DFT results

Q: What does r²SCAN+rVV10 give for C14H12CdN4O5S2 in C2/c?
A: The atomic volume is 11 A^3/atom.

Q: What does DFT (r2SCAN) give for NiGaSb (nickel gallium antimonide) in F-43m?
A: The Ni 3d orbital occupancy per atom is 8.9, the centroid of the occupied Ni 3d PDOS (E<sub>F</sub> = 0) is -2.48 eV, the Ga 4s orbital occupancy per atom is 1.3, the centroid of the occupied Ga 4s PDOS (E<sub>F</sub> = 0) is -6.68 eV, the Ga 4p orbital occupancy per atom is 2.1 and the Sb 5s orbital occupancy per atom is 1.5.

Q: What does r²SCAN+rVV10 give for Ba2Sn2Sb2As in C2/m?
A: The electronic density of states at the Fermi level N(E<sub>F</sub>) is 0.29 per eV per atom.

Task: estimate the r²SCAN+rVV10 result for C<sub>17</sub>H<sub>15</sub>NO<sub>4</sub>S in P-1.
Answer: effective mass of holes at 5° to the a-axis 6.4 m₀

Q: What does hybrid DFT (HSE06) give for TiCl3 in C2/m?
A: The computed bandgap is 2.6 eV.

Q: What does r²SCAN+rVV10 give for CaAu<sub>2</sub>F<sub>12</sub> (calcium gold fluoride) in P-4m2?
A: The E above hull is 34 meV/atom, the cohesive energy is 3.03 eV/atom, the mass per unit volume is 4.70 g/cm3 and the E<sub>form</sub> (SOC) is -1.694 eV/atom.

Q: What does DFT (r2SCAN) give for HfTi2Al2 in P4/mbm (remark: metallic, and in good metals electrons carry most of the heat)?
A: The ratio of bulk modulus to shear modulus is 1.33, the longitudinal sound velocity is 6.08 km s⁻¹, the transverse acoustic velocity is 3.72 km s⁻¹, the average speed of sound is 4.11 km s⁻¹, the Debye temperature (Θ<sub>D</sub>) is 469 K and the minimum phonon thermal conductivity is 1.1 W m⁻¹ K⁻¹.

Task: estimate the DFT (r2SCAN) result for Ca<sub>3</sub>MoN<sub>3</sub> (calcium molybdenum nitride) in P6<sub>3</sub>/m.
Answer: bulk modulus B 51 GPa

Q: What does r²SCAN+U+rVV10 give for CrSbI<sub>6</sub> in C2?
A: The Cr-projected spin moment magnitude from a calculation with spin-orbit coupling is 3.20 Bohr magnetons and the net spin moment with SOC is 3.03 μB per formula unit.

Task: estimate the r²SCAN+U result for RbCu2SnF8 in P-1.
Answer: Sn 5p orbital occupancy per atom 0.7, centroid of the occupied Sn 5p PDOS (E<sub>F</sub> = 0) -7.53 eV, F 2p orbital occupancy per atom 5.7 and centroid of the occupied F 2p PDOS (E<sub>F</sub> = 0) -5.74 eV

Q: What does DFT (r2SCAN) give for the Pd-Pt-Al compound Pd<sub>6</sub>Pt<sub>2</sub>Al in P4<sub>2</sub>/mnm?
A: The computed bandgap is 0.0 eV.

Q: What does DFT (r2SCAN) give for CaO<sub>2</sub>H<sub>2</sub> in C2/c?
A: The mean atoms-in-molecules (AIM) basin volume for Ca is 11.8 Å3, the mean atoms-in-molecules (AIM) basin volume for O is 15.9 Å3 and the mean atoms-in-molecules (AIM) basin volume for H is 2.4 Å3.

Task: estimate the DFT (r2SCAN) result for NiIrCuGa in Pmmm.
Answer: formation energy per atom -0.2 eV/atom

Q: What does DFT (r2SCAN) give for AuAl in Pnma?
A: The V<sub>zz</sub> at the Al nucleus is -1.16 ×10²¹ V/m², the (V<sub>xx</sub> − V<sub>yy</sub>)/V<sub>zz</sub> at the Al site is 0.51, the magnitude of e²qQ/h at the Al site is 4.11 MHz and the highest-frequency Al NQR line is 1.18 MHz.

Q: What does DFT (r2SCAN) give for HfZnGe<sub>2</sub> (hafnium zinc germanide) in P4/nmm (remark: metallic, and in good metals electrons carry most of the heat)?
A: The ratio of bulk modulus to shear modulus is 1.66, the longitudinal sound velocity is 4.65 km s⁻¹, the transverse acoustic velocity is 2.69 km s⁻¹, the average speed of sound is 2.99 km s⁻¹, the Debye temperature (Θ<sub>D</sub>) is 346 K and the minimum phonon thermal conductivity is 0.85 W m⁻¹ K⁻¹.

Q: What does r²SCAN+rVV10 give for YAgSnCl6 in P-31c?
A: The mean atoms-in-molecules (AIM) basin volume for Ag is 19.1 Å3, the mean atoms-in-molecules (AIM) basin volume for Y is 14.0 Å3, the mean atoms-in-molecules (AIM) basin volume for Sn is 22.3 Å3 and the mean atoms-in-molecules (AIM) basin volume for Cl is 31.5 Å3.